Calculated properties

otherwise clean Si(001)-2×1, calculated in a cell of four dimers, reaction H* + H* → H2(g) (recombinative desorption) at the two atoms of one dimer (Si-H and Si-H), 1.18 nm² slab cell | rev-vdW-DF2//r²SCAN+rVV10 (remark: r2SCAN+rVV10 missed its lab check on barriers) | activation energy: 2.32 eV | E_a,rev (from adsorbed products): 0.56 eV
hydroxylated α-quartz SiO2(0001) with 9.7 geminal silanols per nm², etch step (*O)2SiF2 + H2O(g) → (*O)SiF2(OH) + *OH (H2O breaking the Si-O back bond), lateral cell area of 1.44 nm² | rev-vdW-DF2//r²SCAN+rVV10 (remark: r2SCAN+rVV10 missed its lab check on barriers) | intrinsic activation energy (relative to the adsorbed reactant): 1.37 eV | E_TS relative to the separated reactants: 0.71 eV | reverse activation energy: 0.97 eV
Si(001)-(2×1):H surface, apart from the reacting sites, reaction SiH2Cl2(g) → SiH2Cl* + Cl* (dissociative adsorption) at neighbouring atoms of two dimers in one row (bare Ge and bare Ge), 2.36 nm² slab cell | r²SCAN+rVV10 (remark: this method missed its lab check on barriers; a barrierless path may exist) | activation barrier from the adsorbed state: 0.20 eV | TS energy vs. separated reactants: -0.21 eV | reverse activation energy: 1.55 eV | ΔE‡_overall, largest rise from any state to a subsequent one: 0.20 eV